Calculated properties

TiTaV2O6 [R3], W substituting for V (site 1 of 2), 1 in 8 | rMS-RPBEl | spin polarisation near the Fermi level: -13.97 % | net spin moment of the cell: 19 μB | largest spin moment on one atom: 2.404 μB
TiFe₂Al [P4/mmm, No. 123], Cd_Al center, 25% Cd-doped | r2SCAN (remark: doubtful: the average over energy may be far from the value at the Fermi level itself, and can even change the other way) | spin polarisation near the Fermi level: -35.68 %
cubic Laves phase LaRh₂, Fe_Rh center, sublattice concentration 1/16 | r2SCAN | spin polarisation near the Fermi level: -10.00 % | net spin moment of the cell: 3.342 μB | largest spin moment on one atom: 3.147 μB
FeRh2Al8, (001) film, about 11 Å thick (on the ordered crystal's own axes) | r2SCAN (remark: not the ground state; doubtful) | spin polarisation near the Fermi level: 1.99 %